DFT results

compound & space group & functional & mean atomic volume [Å3/atom] \\
\hline
Y$_2$Bi & P4/nmm & r²SCAN+rVV10 & 29.4 \\
Ca$_2$MnPd$_4$As$_3$ & P-4m2 & r2SCAN meta-GGA & 18.8 \\